Computed values

Fe3OsN4 in I-42m
functional: r2SCAN
calculated density: 7.50 g cm⁻³
cohesive energy: 5.07 eV per atom
density of states at the Fermi level: 0.296 per eV per atom